Crystal & System & Method & Remark & Result \\
\hline
bare Ru(0001) & Cl atom (bonded to Nb, and to 2 Ru of the surface; one of 2 alike) of intact adsorbed NbCl5, coverage 0.99 per nm² & RPBE ΔSCF on r²SCAN+rVV10 geometries & not checked against measurements & core-level Cl 2p3/2 binding-energy shift (relative to Cl bonded to Nb in gaseous NbCl5, 2.32 Å from its heavy neighbour, after adding the adsorbate-free surface's work function) -1.59 eV \\
Si(111), with one F on each top Si atom & Cl atom (bonded to Si of the surface) of reacted HfCl4 (split into Cl3FHf (with F from the slab, on F) and Cl (on Si)), coverage 0.87 per nm² & PBEsol ΔSCF on r²SCAN+rVV10 geometries & not checked against measurements; an idealized termination; other products may be lower & core-level Cl 2p3/2 binding-energy shift (relative to Cl bonded to Hf in gaseous HfCl4) -0.87 eV \\
dried non-crystalline SiO2 with strained, surface-exposed Si and free OH at an areal density of 1.4 nm⁻² & Cl atom (in Cl5Ta; bonded to Ta; Cl-Ta 2.32 Å; one of 3 alike) of reacted TaCl5 (inserted into a surface Si-O bond), adsorbed at a surface density of 0.69 × 10¹⁴ per cm² & PBEsol ΔSCF on r²SCAN+rVV10 geometries & not checked against measurements; one small patch, and a learned potential made the glass; the surface is metastable, as it has a lower form; other products may be lower & core-level Cl 2p3/2 binding-energy shift (relative to Cl bonded to Ta in gaseous TaCl5, the mean over its unlike such atoms) -1.53 eV \\
clean Mo(110) & Cl atom (bonded to 3 Mo of the surface; one of 3 alike) of reacted SiHCl3 (split into SiH (on Mo) and 3 × Cl (on Mo)), adsorbed at a surface density of 0.89 × 10¹⁴ per cm² & r²SCAN ΔSCF on r²SCAN+rVV10 geometries & not checked against measurements; other products may be lower & core-level Cl 2p3/2 binding-energy shift (relative to Cl bonded to Si in gaseous SiHCl3, after adding the adsorbate-free surface's work function) -2.57 eV; initial-state part of the Cl 2p3/2 shift (relative to Cl bonded to Si in gaseous SiHCl3, after adding the adsorbate-free surface's work function) 0.79 eV; final-state (screening) part of the Cl 2p3/2 shift (relative to Cl bonded to Si in gaseous SiHCl3, after adding the adsorbate-free surface's work function) -3.36 eV \\
clean W(110) & Cl atom (bonded to Mo) of intact adsorbed MoO2Cl2, adsorbed at a surface density of 0.88 × 10¹⁴ per cm² & RPBE ΔSCF on r²SCAN+rVV10 geometries & not checked against measurements; partly dissociated, with a bond stretched by over 18%; at best metastable, as a reacted form is lower & core-level Cl 2p3/2 binding-energy shift (relative to Cl bonded to Mo in gaseous MoO2Cl2, after adding the adsorbate-free surface's work function) -3.86 eV \\
bare Pnma-NiSi(010) (shortest cell edge along b) & Cl atom (bonded to W) of intact adsorbed WOCl4, adsorbed at a surface density of 0.89 × 10¹⁴ per cm² & PBEsol ΔSCF on r²SCAN+rVV10 geometries & not checked against measurements; the thin slab distorts; the surface is metastable, as it has a lower form; at best metastable, as a reacted form is lower; a charge-transfer final state, so the main line may lie higher & core-level Cl 2p3/2 binding-energy shift (relative to Cl bonded to W in gaseous WOCl4, after adding the adsorbate-free surface's work function) -3.27 eV \\
β-Si3N4(0001) termination carrying 6.0 NH2 + 6.0 NH per nm² & Cl atom (bonded to Al; accepting 2 H bonds from N) of intact adsorbed AlMe2Cl, adsorbed at a surface density of 0.67 × 10¹⁴ per cm² & r²SCAN ΔSCF on r²SCAN+rVV10 geometries & not checked against measurements & core-level Cl 2p3/2 binding-energy shift (relative to Cl bonded to Al in gaseous AlMe2Cl) -2.75 eV; initial-state part of the Cl 2p3/2 shift (relative to Cl bonded to Al in gaseous AlMe2Cl) -1.67 eV; final-state (screening) part of the Cl 2p3/2 shift (relative to Cl bonded to Al in gaseous AlMe2Cl) -1.08 eV \\
clean surface of Al2O3 in the amorphous phase & Cl atom (in Cl3Ti; bonded to Ti; Cl-Ti 2.22 Å) of reacted TiCl4 (split into Cl3Ti (on Al and O) and Cl (on Al)), adsorbed at a surface density of 0.90 × 10¹⁴ per cm² & HSE06 ΔSCF on r²SCAN+rVV10 geometries & not checked against measurements; one small patch, and a learned potential made the glass; other products may be lower & core-level Cl 2p3/2 binding-energy shift (relative to Cl bonded to Ti in gaseous TiCl4) -1.16 eV \\